Calculated properties

crystal	space group	system	functional	remark	result	measured
orthorhombic Mg2CdZn2O5	Imm2	-	hybrid DFT (HSE06)	-	computed lowest direct band-gap energy E_dir 2.597 eV	-
monoclinic AlInF4	C2/c	-	hybrid DFT (HSE06)	doubtful	computed lowest direct band-gap energy E_dir 3.942 eV	-
monoclinic SrPb2O2Cl2	C2/m	-	rVV10	-	computed bandgap energy 2.22 eV	-
RhBiS	P213	-	hybrid DFT (HSE06)	-	crystallographic density Dx 9.871 g/cm³; average nearest-neighbor distance ⟨dNN⟩ 2.504 Å; cell length a 6.140 Å; mean nearest-neighbour (NN) distance of sulfur for a coordination number of 4 2.490 Å	density = 9.88 g/cm³ (pyrite-type derivative, 298 K, X-ray density), a = 6.138 Å (pyrite-type derivative, 298 K)
monoclinic Sn2GeSi	C2	-1.2% uniaxial strain along [100]	v2-sregTM	-	computed lowest direct band-gap energy E_dir 0.293 eV	-
SrMgAgSn2	I-4m2	-	SevenNet-l3i5 (machine-learned potential)	-	Hill-averaged shear modulus GH 12.26 GPa; Young's modulus (Voigt–Reuss–Hill average) 33.37 GPa; elastic stiffness constant C11 56.50 GPa; elastic stiffness constant C12 26.07 GPa; elastic stiffness constant C13 33.53 GPa; elastic stiffness constant C33 62.59 GPa	-
trigonal NaLiTa2S4	P-3m1	-0.5% biaxial strain in the (0001) plane	DFT (PBEsol)	-	softest optical mode frequency at q = 0 (negative if unstable) 45.63 cm⁻¹	-
rhombohedral Pd3SeS5	R3	-	r²SCAN+D3(BJ)	-	crystallographic density Dx 5.795 g/cm³; average nearest-neighbor distance ⟨dNN⟩ 2.406 Å; cell length a 6.213 Å; unit-cell parameter c 14.36 Å; mean distance between the palladium site and the 6 closest atoms 2.414 Å	-
rhombohedral Zr2Pt3Al	R-3m	-	DFT (PBEsol)	without LO-TO splitting	top zone-centre optical mode 386 cm⁻¹	-
rhombohedral RbSr2O6At	R-3	-	DFT (PBEsol)	without LO-TO splitting	top zone-centre optical mode 644 cm⁻¹	-
tetragonal Zn2SiO4	I-42m	-	HSE06+BSE	-	RI at 589 nm (incl. excitons) 1.822	Zn2SiO4 (willemite, R-3): refractive index = 1.691 (at 589 nm)
monoclinic HgBe3S2Te2	Cm	-	DFT (PBEsol)	-	average Be-site bond length (first coordination sphere) 2.143 Å	-